Calculated properties

- CsCl-type ScPt(110) slab, 6.9 Å thin film: rev-vdW-DF2 density of states within about 0.2 eV of the Fermi level 0.676 states/eV per atom